According to DFT (PBEsol), rock-salt LuS in Fm-3m (remark: not checked against measurements) has a total Fermi surface area, summed over both spins of 33.6 Å⁻², a vF (Fermi-surface average) of 10.3 ×10⁵ m/s and an electronic density of states at the Fermi energy, N(EF) of 0.410 states/(eV atom).
At the ωB97M-V//ωB97X-D3(BJ) level, dissociative electron ionisation of an isolated MoHF molecule giving neutral MoF, H⁺ and 2 outgoing electrons (remark: not checked against measurements) shows a thermochemical threshold Eth(0 K) of 16.05 eV.
According to B2GP-PLYP-D3(BJ)//ωB97X-D3(BJ), gaseous ReO(OH)⁺ (quartet, cation of: hydroxooxorhenium) (remark: the doublet is spin-contaminated, so the true gap may differ much) has an electronic energy of the doublet relative to the quartet of 0.46 eV.
At the r²SCAN+rVV10 level, the reaction O-H* + HfCp(NMe2)3 → O-Hf(C5H5)(NMe2)2* + HNMe2 (HfCp(NMe2)3 = (cyclopentadienyl)tris(dimethylamido)hafnium) at a full inhibitor layer of HCOOH (bound by HCOOH + OH* → CHO2* + H2O; 4.1 per nm²), less one molecule per cell, on amorphous SiO2 surface with an OH density of 4.1 nm⁻² (1.45 nm² cell) (remark: not checked against measurements; one patch of a glass that a learned potential made; other bonds change too; the slab has a lower form) shows a reaction energy from the separated reactants to the adsorbed products of -1.88 eV and a reaction energy from the separated reactants to the separated products of -1.45 eV.